CuLa3O6 (P2/m), (012) face | r2SCAN+U | surface energy σ: 0.99 J m⁻²
tribarium silicate (Ba3SiO5) (I4/mcm), (101) face | r²SCAN | surface energy σ: 0.80 J m⁻²
K5MnZrNbO5F6 (P-421m), (100) surface | r2SCAN+U+rVV10 | surface energy σ: 0.83 J m⁻²
Ti2MoCu (P4/mmm), (110) surface | r²SCAN | surface energy σ: 2.18 J m⁻²
Ca6FeN5 (Pbcm), (101) surface | r²SCAN | surface energy σ: 0.84 J m⁻²
Ba4HfTi3O12 (I4mm), (211) surface | r²SCAN | surface energy σ: 1.08 J m⁻²
Si5As2 (C2/m), (20-1) face | r²SCAN | surface energy σ: 0.74 J m⁻²
Cd2Hg (P6_3/mmc), (0001) face | r2SCAN+rVV10 | surface energy σ: 0.47 J m⁻²